Relaxed structures from a DFT study of interstitial H in amorphous Al-Sn-Zn oxide (Al:Sn:Zn = 1:2:4)

They can include metastable forms and reference structures, such as a clean host or a free molecule. Learned potentials proposed many of the starting structures, and made any amorphous part.

A periodic cell (Al10HO95Sn20Zn40, charge +1), relaxed in r2SCAN:
166
Lattice="12.5944 0 0 0 12.5944 0 0 0 12.5944" pbc="T T T"
O 11.549 5.387 0.024
O 3.546 5.854 0.037
Zn 8.082 7.48 0.428
Al 6.707 0.101 0.528
Sn 9.518 1.886 0.606
Zn 3.573 1.166 0.74
O 11.237 1.009 1.008
Zn 2.266 7.079 1.121
O 3.911 3.396 1.209
O 9.327 6.221 1.249
Zn 6.239 9.773 1.295
O 7.875 1.138 1.357
Sn 11.3 7.007 1.368
O 0.559 7.849 1.43
O 0.34 11.215 1.536
Zn 5.755 2.874 1.606
O 0.775 3.162 1.618
O 9.792 10.832 1.62
H 2.897 9.604 1.681
O 6.043 11.558 1.666
O 5.139 8.187 1.863
O 7.803 8.813 1.935
Zn 11.655 3.972 2.044
O 9.735 3.299 2.191
Zn 2.467 4.163 2.239
Sn 11.213 12.114 2.384
O 3.106 0.424 2.496
Zn 0.46 9.403 2.579
Al 9.265 9.458 2.645
O 2.575 9.813 2.569
O 6.685 4.171 2.715
Zn 8.552 5.025 2.656
O 2.554 6.038 2.783
O 10.596 8.312 2.751
O 5.626 1.348 2.871
O 11.852 5.712 2.873
Zn 1.741 11.767 2.987
Zn 4.821 12.068 3.022
Zn 6.582 7.627 3.094
Zn 7.436 0.85 3.435
Zn 0.667 2.131 3.428
O 9.694 0.552 3.531
O 0.068 0.335 3.659
Zn 3.912 1.806 3.7
Zn 0.908 6.499 3.698
O 11.649 10.553 3.72
O 7.876 6.475 3.775
O 2.381 2.985 3.885
Zn 3.843 9.285 4.004
O 11.745 3.14 4.072
Sn 9.848 2.561 4.241
Zn 3.795 6.595 4.261
O 0.153 8.182 4.275
O 9.285 9.708 4.373
O 5.281 7.933 4.513
O 7.847 2.407 4.619
Sn 6.302 3.853 4.639
Al 10.993 8.876 4.593
O 4.554 11.011 4.592
O 9.579 4.677 4.775
Zn 11.544 5.024 4.81
O 4.383 4.895 4.923
O 1.655 11.029 4.892
Zn 9.046 11.485 4.92
O 2.765 8.037 5.111
O 5.032 2.411 5.225
O 1.017 5.154 5.299
O 7.347 12.297 5.268
Sn 12.355 11.602 5.352
Sn 2.721 3.963 5.618
Sn 8.579 6.332 5.62
O 10.364 7.482 5.698
Sn 1.151 8.742 5.993
O 7.012 4.989 6.109
O 11.958 9.697 6.14
Zn 3.203 11.225 6.1
Zn 5.924 11.263 6.054
O 10.479 11.949 6.064
Al 5.785 8.124 6.175
O 10.009 2.133 6.256
O 7.53 7.99 6.26
Zn 8.053 1.207 6.422
O 2.779 2.099 6.547
O 0.137 0.512 6.647
O 11.499 5.215 6.869
O 5.315 9.623 6.999
Sn 4.735 1.863 7.145
O 4.486 12.43 7.097
Al 0.709 5.468 7.164
O 0.442 7.255 7.24
O 2.19 9.957 7.238
O 2.392 4.902 7.344
Zn 10.455 3.687 7.356
O 5.081 7.056 7.417
Sn 10.861 0.643 7.546
O 6.66 1.913 7.473
Zn 1.687 0.87 7.633
Zn 5.661 5.23 7.586
O 9.057 6.381 7.736
Sn 11.022 7.235 7.668
Zn 8.194 8.478 7.993
O 4.668 3.628 8.079
O 8.967 0.793 8.254
O 11.483 2.295 8.609
O 10.026 8.775 8.645
Zn 7.373 3.031 8.814
Sn 4.789 8.487 8.819
O 9.274 3.816 8.91
Zn 2.99 3.937 8.927
O 0.423 4.739 8.912
Zn 4.791 11.911 9.003
O 11.402 11.943 8.952
O 2.107 12.113 9.038
O 6.912 4.971 9.122
O 1.778 2.223 9.168
Al 8.623 5.436 9.173
O 2.748 8.038 9.171
O 12.479 9.364 9.242
Sn 1.796 10.026 9.196
O 6.786 8.663 9.304
Al 0.261 3.04 9.361
Al 10.861 10.306 9.428
O 6.608 11.565 9.416
O 11.081 6.507 9.618
O 4.009 10.218 9.64
O 4.396 1.147 9.843
O 9.054 10.813 9.828
Sn 8.237 0.105 9.992
O 7.164 1.819 10.34
Zn 10.125 2.697 10.273
O 4.851 7.004 10.454
Sn 2.483 0.816 10.563
O 2.63 4.758 10.613
Zn 9.843 7.723 10.682
Sn 7.244 10.069 10.694
Sn 12.35 5.457 10.754
O 8.731 6.106 10.774
Sn 2.822 6.782 10.759
Al 5.539 2.011 10.95
Zn 6.233 5.367 10.883
Zn 11.481 12.535 10.864
O 12.248 3.375 10.994
O 9.808 0.929 11.145
O 0.91 6.985 11.229
O 1.596 10.072 11.221
O 11.312 10.61 11.234
O 5.162 3.712 11.275
Zn 0.004 8.872 11.321
O 0.597 0.629 11.464
O 8.527 8.895 11.727
Zn 3.662 10.233 11.652
O 7.537 11.816 11.848
O 2.646 2.364 11.908
O 9.265 3.345 11.93
O 5.669 9.48 11.963
Al 3.592 4.021 12.084
O 3.097 12.134 12.095
Zn 9.53 5.143 12.263
O 10.992 8.166 12.287
O 3.196 8.326 12.32
Zn 1.108 11.518 12.434
Zn 0.594 2.318 12.512
Zn 10.01 10.027 12.473
O 5.492 1.294 12.583
O 6.587 6.322 12.564
Sn 5.019 7.494 12.585

A periodic cell (Al10HO95Sn20Zn40, charge +1), relaxed in HSE06:
166
Lattice="12.5944 0 0 0 12.5944 0 0 0 12.5944" pbc="T T T"
O 3.559 5.861 0.027
Zn 8.091 7.48 0.433
Al 6.714 0.097 0.528
Sn 9.516 1.876 0.622
Zn 3.581 1.16 0.729
O 11.212 0.987 1.017
Zn 2.282 7.078 1.124
O 3.907 3.402 1.198
O 9.337 6.215 1.246
Zn 6.269 9.773 1.276
O 7.88 1.13 1.355
Sn 11.301 7.001 1.357
O 0.561 7.818 1.452
O 0.338 11.215 1.542
Zn 5.746 2.886 1.616
O 0.763 3.158 1.62
O 9.81 10.825 1.626
H 2.905 9.602 1.701
O 6.054 11.554 1.664
O 5.159 8.193 1.845
O 7.823 8.815 1.941
Zn 11.646 3.961 2.068
O 9.73 3.28 2.205
Zn 2.464 4.157 2.24
Sn 11.216 12.109 2.392
O 3.105 0.422 2.492
Zn 0.445 9.395 2.575
Al 9.288 9.451 2.646
O 2.57 9.808 2.579
O 6.676 4.174 2.739
Zn 8.557 5.031 2.672
O 10.62 8.313 2.74
O 2.552 6.035 2.789
O 5.618 1.347 2.864
O 11.837 5.71 2.865
Zn 1.736 11.767 2.992
Zn 4.814 12.062 3.001
Zn 6.586 7.648 3.107
Zn 7.424 0.857 3.443
Zn 0.656 2.131 3.431
O 9.703 0.553 3.536
O 0.059 0.332 3.662
Zn 3.904 1.808 3.696
Zn 0.891 6.504 3.676
O 11.648 10.561 3.726
O 7.883 6.489 3.782
O 2.373 2.985 3.893
Zn 3.828 9.289 4.029
O 11.727 3.133 4.079
Sn 9.842 2.55 4.246
Zn 3.781 6.588 4.286
O 0.15 8.182 4.291
O 9.298 9.698 4.37
O 5.271 7.93 4.521
O 7.85 2.413 4.617
Sn 6.303 3.849 4.647
Al 11 8.879 4.601
O 4.547 11.019 4.592
O 9.567 4.677 4.782
Zn 11.534 5.016 4.812
O 4.365 4.879 4.942
O 1.649 11.048 4.902
Zn 9.064 11.481 4.913
O 2.75 8.043 5.129
O 5.047 2.405 5.211
O 1.007 5.153 5.297
O 7.362 12.289 5.267
Sn 12.356 11.604 5.352
Sn 2.701 3.966 5.616
Sn 8.575 6.335 5.618
O 10.356 7.483 5.71
Sn 1.138 8.734 6.006
Zn 5.918 11.272 6.041
O 7.003 4.999 6.092
O 11.965 9.704 6.132
Zn 3.203 11.215 6.11
O 10.489 11.952 6.065
Al 5.781 8.123 6.181
O 10.008 2.124 6.256
O 7.524 7.98 6.266
Zn 8.052 1.197 6.43
O 2.786 2.114 6.543
O 0.13 0.501 6.655
O 11.492 5.21 6.876
O 5.315 9.622 6.998
Sn 4.74 1.875 7.119
O 4.488 12.452 7.098
Al 0.698 5.468 7.159
O 0.421 7.254 7.239
O 2.174 9.95 7.242
O 2.372 4.896 7.335
Zn 10.45 3.676 7.364
O 5.081 7.067 7.429
Sn 10.858 0.638 7.546
O 6.655 1.927 7.459
Zn 1.678 0.887 7.635
Zn 5.662 5.233 7.583
O 9.054 6.37 7.732
Sn 11.008 7.217 7.666
Zn 8.195 8.485 7.993
O 4.661 3.623 8.062
O 8.97 0.783 8.261
O 11.483 2.288 8.611
O 10.036 8.766 8.643
Zn 7.362 3.024 8.823
Sn 4.792 8.496 8.821
O 9.267 3.811 8.916
Zn 2.98 3.932 8.914
O 0.422 4.739 8.912
O 11.388 11.944 8.947
Zn 4.804 11.926 9.005
O 2.101 12.116 9.044
O 6.91 4.969 9.122
O 1.767 2.222 9.172
Al 8.618 5.428 9.17
O 2.763 8.051 9.187
O 12.492 9.385 9.24
Sn 1.804 10.036 9.196
O 6.78 8.685 9.298
Al 0.254 3.044 9.361
Al 10.865 10.307 9.426
O 6.617 11.567 9.432
O 11.095 6.51 9.607
O 4.012 10.225 9.626
O 9.051 10.809 9.826
O 4.386 1.14 9.865
Sn 8.242 0.097 9.996
O 7.157 1.801 10.337
Zn 10.114 2.691 10.28
O 4.854 7.023 10.455
Sn 2.477 0.816 10.564
O 2.665 4.774 10.6
Sn 12.354 5.468 10.739
Zn 9.847 7.722 10.678
Sn 7.249 10.07 10.694
O 8.747 6.099 10.764
Sn 2.838 6.788 10.762
Zn 6.221 5.37 10.88
Zn 11.476 12.535 10.856
Al 5.537 1.998 10.957
O 12.255 3.398 10.988
O 9.797 0.924 11.145
O 0.927 6.974 11.212
O 1.603 10.074 11.213
O 11.311 10.61 11.225
O 5.175 3.701 11.281
Zn 0.008 8.868 11.293
O 0.597 0.635 11.461
Zn 3.661 10.233 11.637
O 8.526 8.898 11.723
O 7.541 11.81 11.849
O 2.647 2.369 11.898
O 9.288 3.331 11.955
O 5.678 9.481 11.952
Al 3.603 4.025 12.073
O 3.086 12.14 12.087
Zn 9.543 5.139 12.255
O 11.001 8.166 12.285
O 3.207 8.321 12.319
Zn 1.104 11.52 12.43
Zn 0.615 2.346 12.492
O 6.587 6.341 12.549
Zn 10.015 10.024 12.469
O 5.497 1.284 12.586
O 11.553 5.411 12.59
Sn 5.028 7.506 12.578

A periodic cell (Al10HO95Sn20Zn40, charge -1), relaxed in r2SCAN:
166
Lattice="12.5944 0 0 0 12.5944 0 0 0 12.5944" pbc="T T T"
O 11.528 5.413 0.047
Sn 4.988 7.453 0.003
Zn 8.075 7.523 0.4
Al 6.719 0.132 0.501
Sn 9.506 1.972 0.532
Zn 3.584 1.151 0.7
O 11.2 1.071 0.966
O 0.293 8.34 1.102
O 3.913 3.447 1.198
O 9.301 6.245 1.236
Zn 6.235 9.769 1.227
O 7.88 1.203 1.284
Sn 11.26 7.088 1.337
Zn 2.273 8.221 1.31
O 0.317 11.386 1.506
Zn 5.722 2.903 1.644
O 0.831 3.2 1.59
O 9.786 10.845 1.591
O 6.157 11.552 1.658
O 5.137 8.212 1.845
Zn 11.69 4.069 1.916
O 7.791 8.825 1.931
O 9.678 3.381 2.106
H 2.343 6.829 2.097
Zn 2.518 4.088 2.349
Sn 11.186 12.179 2.349
O 3.156 0.369 2.429
O 2.477 9.802 2.463
Zn 8.505 5.05 2.622
Al 9.243 9.493 2.637
Zn 0.387 9.564 2.612
O 5.662 1.305 2.792
O 6.635 4.191 2.772
O 12.039 5.822 2.777
O 10.524 8.294 2.785
Zn 1.82 11.687 2.931
Zn 4.842 11.994 2.939
Zn 6.563 7.643 3.094
Zn 1.171 6.708 3.34
Zn 7.459 0.863 3.398
Zn 0.671 2.111 3.383
O 9.653 0.586 3.489
O 12.583 0.363 3.674
Zn 3.976 1.681 3.729
O 11.608 10.581 3.687
O 11.714 3.16 3.804
O 7.848 6.475 3.781
Zn 3.765 9.246 3.813
O 2.419 2.749 3.914
O 2.525 5.379 3.853
Sn 9.865 2.61 4.168
O 0.169 8.168 4.206
O 9.264 9.75 4.36
O 5.264 7.958 4.511
O 4.555 10.96 4.519
O 7.891 2.424 4.598
Al 10.978 8.885 4.571
Sn 6.346 3.834 4.712
O 9.678 4.739 4.718
Zn 11.634 5.033 4.692
Zn 3.899 6.535 4.756
O 1.659 11.103 4.877
Zn 9.047 11.517 4.923
O 2.752 8.06 5.081
O 5.153 2.273 5.176
O 7.353 12.335 5.241
Sn 12.362 11.635 5.318
O 4.59 4.816 5.39
Sn 2.581 4.025 5.508
Sn 8.611 6.37 5.61
O 0.621 4.48 5.662
O 10.349 7.545 5.707
Sn 1.127 8.706 5.973
Zn 5.899 11.334 5.99
Al 5.805 8.247 6.149
O 11.96 9.704 6.069
Zn 3.23 11.133 6.066
O 10.49 11.97 6.052
O 10.071 2.17 6.194
O 7.174 4.946 6.155
O 7.537 8.061 6.203
Zn 8.059 1.252 6.399
O 2.778 2.204 6.576
O 0.141 0.521 6.655
O 11.342 5.342 7.022
O 5.289 9.715 6.972
O 4.444 12.463 7.036
Sn 4.707 1.908 7.107
O 2.429 5.106 7.245
Al 0.616 5.381 7.217
O 0.424 7.209 7.169
O 2.172 9.921 7.219
Zn 10.389 3.74 7.295
O 5.067 7.128 7.334
O 6.64 1.913 7.446
Zn 5.535 5.236 7.423
Sn 10.875 0.675 7.53
Zn 1.721 0.895 7.587
O 8.983 6.496 7.749
Sn 11.016 7.271 7.7
Zn 8.168 8.475 7.974
O 8.966 0.807 8.194
O 4.689 3.606 8.174
O 11.419 2.333 8.64
O 9.994 8.795 8.678
Zn 7.189 3.128 8.775
O 9.147 3.846 8.813
Zn 2.931 4.04 8.814
Sn 4.738 8.472 8.813
O 0.443 4.706 8.915
Zn 4.753 11.902 8.923
O 11.371 11.986 8.966
O 2.091 12.106 9.004
O 1.751 2.224 9.145
O 6.804 5.063 9.05
Al 8.521 5.469 9.106
O 12.435 9.4 9.121
O 2.707 8.031 9.193
Sn 1.74 10.003 9.185
O 6.744 8.702 9.253
Al 0.234 3.023 9.386
Al 10.871 10.326 9.43
O 6.583 11.601 9.357
O 11.087 6.52 9.643
O 3.985 10.224 9.603
O 4.39 1.126 9.81
O 9.038 10.847 9.813
Sn 8.215 0.132 9.935
Zn 9.988 2.712 10.152
O 7.149 1.849 10.286
O 4.835 7.034 10.411
Sn 2.477 0.826 10.515
O 2.61 4.754 10.583
Zn 9.771 7.751 10.598
Sn 7.187 10.108 10.645
O 8.677 6.124 10.709
Zn 6.17 5.406 10.838
Sn 12.349 5.47 10.766
Sn 2.799 6.773 10.812
Al 5.521 2.001 10.913
Zn 11.459 12.559 10.881
O 12.292 3.414 11.025
O 9.776 0.967 11.101
O 0.879 7.012 11.22
O 1.542 10.09 11.209
O 11.303 10.61 11.237
O 5.186 3.701 11.256
O 0.591 0.668 11.433
Zn 0.001 8.894 11.641
Zn 3.67 10.266 11.617
O 8.439 8.94 11.69
O 9.272 3.416 11.836
O 7.514 11.855 11.795
O 2.69 2.359 11.885
O 5.641 9.508 11.929
O 3.088 12.14 12.042
Al 3.619 4.045 12.052
Zn 9.502 5.217 12.211
O 10.8 8.139 12.234
O 3.221 8.376 12.215
Zn 9.923 10.056 12.418
Zn 1.127 11.558 12.419
O 5.472 1.269 12.536
Zn 0.653 2.352 12.494
O 3.684 5.839 12.529
O 6.603 6.346 12.534

A periodic cell (Al10HO95Sn20Zn40, charge -1), relaxed in HSE06:
166
Lattice="12.5944 0 0 0 12.5944 0 0 0 12.5944" pbc="T T T"
O 11.535 5.437 0.016
Zn 8.088 7.519 0.403
Al 6.725 0.128 0.497
Sn 9.504 1.96 0.549
Zn 3.6 1.132 0.685
O 11.174 1.044 0.974
O 0.297 8.317 1.099
O 3.91 3.468 1.192
O 9.316 6.236 1.235
Zn 6.268 9.77 1.206
O 7.883 1.193 1.281
Sn 11.266 7.082 1.322
Zn 2.279 8.227 1.302
O 0.317 11.388 1.514
O 0.814 3.193 1.598
O 9.805 10.838 1.601
O 6.157 11.55 1.649
Zn 5.71 2.93 1.664
O 5.16 8.216 1.821
Zn 11.681 4.059 1.943
O 7.813 8.828 1.931
O 9.683 3.359 2.118
H 2.367 6.835 2.115
Zn 2.505 4.083 2.349
O 3.156 0.366 2.423
Sn 11.189 12.172 2.358
O 2.456 9.79 2.485
Zn 0.372 9.55 2.607
Al 9.267 9.482 2.639
Zn 8.524 5.059 2.652
O 5.652 1.312 2.783
O 6.635 4.202 2.802
O 12.03 5.82 2.762
O 10.55 8.291 2.776
Zn 1.816 11.685 2.936
Zn 4.837 11.991 2.921
Zn 6.562 7.664 3.101
Zn 1.157 6.7 3.339
Zn 7.447 0.869 3.403
Zn 0.656 2.113 3.399
O 9.659 0.586 3.493
O 12.566 0.362 3.681
Zn 3.961 1.685 3.718
O 11.614 10.582 3.693
O 11.696 3.156 3.831
O 7.861 6.506 3.784
Zn 3.734 9.254 3.85
O 2.408 2.756 3.923
O 2.522 5.379 3.859
Sn 9.856 2.595 4.174
O 0.17 8.157 4.228
O 9.28 9.736 4.359
O 5.253 7.957 4.517
O 4.545 10.97 4.517
O 7.89 2.43 4.594
Al 10.989 8.88 4.577
Sn 6.343 3.83 4.724
O 9.654 4.741 4.708
Zn 11.612 5.031 4.701
Zn 3.887 6.536 4.763
O 1.658 11.139 4.888
Zn 9.062 11.508 4.916
O 2.745 8.069 5.123
O 5.146 2.278 5.162
O 7.365 12.324 5.238
Sn 12.363 11.635 5.32
O 4.58 4.805 5.391
Sn 2.575 4.032 5.506
Sn 8.601 6.378 5.606
O 0.623 4.5 5.651
O 10.341 7.538 5.716
Sn 1.112 8.693 5.996
Zn 5.89 11.34 5.976
O 7.162 4.963 6.137
O 11.969 9.708 6.064
Zn 3.225 11.127 6.078
O 10.498 11.968 6.053
O 10.062 2.158 6.195
O 7.528 8.055 6.21
Al 5.797 8.245 6.154
Zn 8.057 1.238 6.402
O 2.78 2.22 6.578
O 0.128 0.512 6.664
O 11.336 5.326 7.016
O 5.286 9.714 6.97
O 4.448 12.483 7.038
Sn 4.707 1.92 7.084
O 2.418 5.103 7.238
Al 0.61 5.378 7.213
O 0.399 7.206 7.179
O 2.145 9.923 7.226
Zn 10.386 3.72 7.311
O 5.064 7.138 7.346
O 6.635 1.947 7.411
Zn 5.534 5.239 7.422
Sn 10.868 0.666 7.531
Zn 1.707 0.911 7.59
O 8.979 6.485 7.745
Sn 10.997 7.242 7.696
Zn 8.173 8.482 7.973
O 8.966 0.796 8.203
O 4.685 3.597 8.164
O 11.416 2.322 8.648
O 10.01 8.782 8.673
Zn 7.179 3.121 8.779
O 9.139 3.841 8.82
Zn 2.923 4.032 8.803
Sn 4.741 8.483 8.813
O 0.441 4.7 8.908
Zn 4.766 11.917 8.925
O 11.358 11.983 8.961
O 2.085 12.11 9.013
O 6.805 5.06 9.052
Al 8.517 5.462 9.106
O 12.45 9.416 9.148
O 1.741 2.223 9.151
O 2.723 8.047 9.203
O 6.74 8.724 9.244
Sn 1.747 10.014 9.19
Al 0.227 3.023 9.388
Al 10.878 10.324 9.434
O 6.592 11.601 9.372
O 11.1 6.514 9.632
O 3.988 10.23 9.588
O 4.379 1.121 9.824
O 9.035 10.838 9.808
Sn 8.219 0.12 9.941
Zn 9.964 2.698 10.157
O 7.14 1.83 10.275
O 4.84 7.052 10.404
Sn 2.472 0.827 10.516
O 2.637 4.768 10.572
Zn 9.779 7.746 10.594
Sn 7.194 10.106 10.643
O 8.696 6.115 10.702
Zn 6.158 5.409 10.836
Sn 12.36 5.479 10.75
Sn 2.818 6.778 10.806
Al 5.518 1.989 10.915
Zn 11.455 12.562 10.872
O 12.312 3.438 11.021
O 9.763 0.957 11.102
O 0.9 6.999 11.198
O 1.553 10.092 11.209
O 11.301 10.617 11.237
O 5.197 3.69 11.259
O 0.593 0.677 11.43
Zn 0.005 8.886 11.611
Zn 3.671 10.267 11.6
O 8.44 8.942 11.686
O 7.52 11.846 11.795
O 2.697 2.361 11.881
O 9.295 3.398 11.86
O 5.651 9.51 11.915
Al 3.632 4.052 12.042
O 3.079 12.145 12.033
Zn 9.52 5.208 12.206
O 10.804 8.142 12.231
O 3.233 8.373 12.209
Zn 9.925 10.055 12.418
Zn 1.118 11.564 12.416
O 5.478 1.256 12.53
Zn 0.682 2.381 12.476
O 3.706 5.85 12.509
O 6.606 6.365 12.515
Sn 4.998 7.465 12.585

A periodic cell (Al10HO95Sn20Zn40, charge +1), relaxed in r2SCAN:
166
Lattice="12.5944 0 0 0 12.5944 0 0 0 12.5944" pbc="T T T"
O 5.517 1.298 0.011
O 11.507 5.391 0.021
Sn 5.036 7.389 0.002
Al 6.716 0.09 0.536
Zn 8.069 7.519 0.474
Sn 9.511 1.928 0.607
Zn 3.626 1.275 0.791
O 11.25 1.075 0.985
O 3.917 3.378 1.22
O 7.88 1.148 1.345
O 9.334 6.264 1.256
Zn 6.162 9.763 1.293
Sn 11.308 7.053 1.36
O 0.5 7.981 1.407
O 0.315 11.275 1.404
Zn 2.434 7.817 1.472
Zn 5.798 2.909 1.594
O 0.801 3.205 1.597
O 9.839 10.858 1.62
Zn 2.293 11.456 1.592
O 6.065 11.556 1.689
O 5.126 8.136 1.851
Zn 11.669 4.006 1.998
O 7.783 8.868 1.953
O 9.737 3.335 2.175
Zn 2.488 4.314 2.179
O 2.55 9.678 2.39
Sn 11.271 12.16 2.37
O 3.121 0.37 2.475
Zn 0.499 9.51 2.616
Al 9.268 9.493 2.644
O 6.689 4.218 2.709
Zn 8.577 5.073 2.68
O 2.593 6.205 2.729
O 11.861 5.737 2.846
O 10.568 8.316 2.767
O 5.628 1.382 2.866
Zn 6.57 7.674 3.117
Zn 4.879 12.105 3.074
Zn 7.46 0.894 3.406
Zn 0.688 2.144 3.382
O 9.678 0.589 3.491
Zn 3.885 1.847 3.63
Zn 0.913 6.496 3.638
O 12.569 0.413 3.7
O 11.748 10.556 3.692
O 2.389 3.053 3.827
O 7.874 6.529 3.776
Zn 3.787 9.342 3.857
O 11.756 3.183 4.044
Sn 9.866 2.591 4.216
Zn 3.783 6.647 4.288
O 0.133 8.124 4.32
H 2.109 11.825 4.264
O 9.332 9.767 4.367
O 5.253 7.99 4.502
O 7.856 2.451 4.595
Sn 6.299 3.883 4.629
Al 11.012 8.899 4.582
O 4.614 10.977 4.576
O 9.571 4.726 4.742
Zn 11.546 5.049 4.787
Zn 9.081 11.559 4.851
O 4.366 4.944 4.956
O 2.777 8.131 5.12
O 1.842 11.325 5.051
O 4.992 2.458 5.18
O 7.372 12.338 5.228
O 1.022 5.18 5.303
Sn 12.407 11.675 5.305
Sn 2.713 3.957 5.606
Sn 8.556 6.376 5.62
O 10.348 7.538 5.738
Sn 1.119 8.621 6.045
Zn 5.995 11.297 6.027
O 10.515 11.96 6.005
O 6.992 5.024 6.101
O 12.055 9.768 6.105
O 10.014 2.143 6.234
Al 5.731 8.18 6.17
O 7.484 8.039 6.267
Zn 3.449 10.916 6.268
Zn 8.073 1.238 6.393
O 2.765 2.077 6.53
O 0.149 0.529 6.676
O 11.474 5.201 6.858
O 5.211 9.684 6.976
Sn 4.728 1.848 7.08
O 4.544 12.421 7.128
Al 0.685 5.409 7.186
O 0.421 7.203 7.316
O 2.135 9.88 7.264
O 6.655 1.952 7.391
Zn 10.444 3.673 7.364
O 2.367 4.845 7.361
O 5.048 7.081 7.402
Sn 10.854 0.63 7.504
Zn 5.596 5.23 7.558
Zn 1.721 0.805 7.662
O 9.02 6.385 7.726
Sn 10.986 7.189 7.694
Zn 8.184 8.501 7.99
O 4.658 3.582 8.09
O 8.952 0.732 8.206
O 11.431 2.246 8.646
O 10.014 8.756 8.668
Zn 7.279 3.047 8.785
Zn 2.962 3.849 8.937
O 9.215 3.812 8.872
O 0.376 4.645 8.906
Sn 4.765 8.415 8.89
O 11.388 11.906 8.895
Zn 4.782 11.871 9.033
O 6.857 4.977 9.096
Al 8.566 5.429 9.147
O 2.095 12.031 9.096
O 1.768 2.134 9.211
O 2.73 7.968 9.239
Sn 1.793 9.944 9.226
O 6.77 8.656 9.296
O 12.446 9.329 9.312
Al 0.244 2.95 9.387
Al 10.854 10.297 9.448
O 6.614 11.512 9.384
O 11.075 6.468 9.627
O 3.995 10.167 9.673
O 9.063 10.796 9.861
Sn 8.206 0.082 9.953
O 4.356 1.026 9.952
O 7.121 1.785 10.271
Zn 10.034 2.739 10.264
O 4.862 6.943 10.441
O 2.583 4.672 10.627
Zn 11.384 0.104 10.685
Sn 2.452 0.703 10.662
O 8.706 6.098 10.739
Zn 9.813 7.706 10.671
Sn 7.222 10.047 10.711
Sn 12.322 5.374 10.756
Sn 2.825 6.687 10.847
Zn 6.221 5.32 10.89
Al 5.524 1.952 10.952
O 12.21 3.314 11.015
O 9.73 0.971 11.121
O 5.158 3.651 11.242
O 0.897 6.88 11.209
O 1.573 9.979 11.244
Zn 0.045 8.663 11.295
O 11.302 10.754 11.258
O 0.529 0.597 11.422
O 8.525 8.899 11.741
Zn 3.615 10.168 11.713
O 7.504 11.813 11.829
O 2.63 2.296 11.944
O 9.196 3.378 11.931
O 5.667 9.424 11.968
Al 3.601 3.975 12.067
Zn 0.451 11.283 12.111
O 10.982 8.196 12.243
Zn 9.483 5.18 12.27
O 3.223 8.252 12.289
O 3.075 12.035 12.276
Zn 10 10.045 12.461
Zn 0.548 2.252 12.551
O 3.685 5.761 12.571
O 6.649 6.284 12.562
